We ran r2SCAN on PtPdSe$_3$S in #4 and found that its calculated band gap is 0.47 eV.